Simulation summary

We ran LAK on r2SCAN geometries on an O atom (bonded to 1 In and 2 Ga at 1.86 to 2.05 Å) in low-density a-InGaZnO4 model with ρ = 4.75 g·cm⁻³ (defect-free, melt-quenched sample 1) (remark: such values missed their lab check; a learned potential made the glass) and found that its ¹⁷O quadrupole coupling constant (C_Q) is 5.55 MHz.